Computed values

SG4 predicts that neutral Se on the Mo site (site 2 of 3) in trigonal Mo3Se7TaTe (P3m1, No. 156) (36-atom host supercell, chemical potentials taken from the elemental phases) (remark: doubtful: it includes the strain energy of another functional's geometry) has a defect formation energy of 4.18 eV.